Formula; Space group; Functional; ΔE_f [eV per atom]
ordered Co2Ge0.5Si0.5; P-6m2, no. 187; PBEsol; -0.31